Calculated properties

| Formula | Case | Theory | Remark | Harmonic vibrational wavenumber ν̃ [cm^-1] |
|---|---|---|---|---|
| α-cristobalite SiO$_{2}$(101) slab bearing 4.9 single silanols (≡Si-OH) per square nanometer of surface | gain peak (mostly the O-H stretch of hydrogen-bonded OH bonded to Si) in the infrared difference spectrum (after less before, reacting groups only, field normal to the surface, 20 cm-1 line width) of the step O-Hf(C5H5)(NMe2)(OH)* + H2O → O-Hf(C5H5)(OH)2* + HNMe2 (earlier: HfCp(NMe2)3 binds at O-H and loses NMe2 as HNMe2, then H2O replaces the grafted group's NMe2 with OH, releasing HNMe2), 1.6 nm² cell | r2SCAN+rVV10 | such values missed their lab check in r2SCAN+rVV10; the product may have lower forms | 3374 |